{"compound": "cobalt monoxide (CoO)", "space_group": "F-43m, cubic", "system": "noncollinear tetrahedral spin configuration", "method": "rVV10", "remark": "doubtful", "ΔE with respect to the parallel-spin start [meV per Co atom]": -122.9}
{"compound": "BaCoSeSO8", "space_group": "Cm, monoclinic", "system": "120° spin spiral", "method": "DFT (PBEsol)", "remark": "doubtful", "ΔE with respect to the parallel-spin start [meV per Co atom]": -46.55}
{"compound": "cobalt difluoride (CoF2)", "space_group": "Pa-3, cubic", "system": "noncollinear tetrahedral spin configuration", "method": "DFT (PBEsol)", "remark": "doubtful", "ΔE with respect to the parallel-spin start [meV per Co atom]": 42.24}
{"compound": "HfZr3Co4Pt4In4", "space_group": "P-43m, cubic", "system": "noncollinear tetrahedral spin configuration", "method": "DFT (PBEsol)", "remark": "doubtful", "ΔE with respect to the parallel-spin start [meV per Co atom]": 7.194}
{"compound": "Ir5Co", "space_group": "Amm2, orthorhombic", "system": "90° spin spiral", "method": "BLYP", "remark": "doubtful", "ΔE with respect to the parallel-spin start [meV per Co atom]": 10.80}
{"compound": "CoCu3", "space_group": "Cmcm, orthorhombic", "system": "↑↓↑↓ spin order", "method": "r2SCAN meta-GGA", "remark": "doubtful", "ΔE with respect to the parallel-spin start [meV per Co atom]": 191.4}